First-principles data

O vacancy with added NH near the interface of amorphous Al2O3 on bixbyite In2O3(001), a-Al2O3 side of interface 1, d = 0.1 Å by HISS (remark: one site in one model; shallow levels aren't counted) → equilibrium charge state (EF at the VBM of bixbyite-phase In2O3) 2 e, equilibrium charge state (EF at the CBM of bixbyite-type In2O3) 0.00 e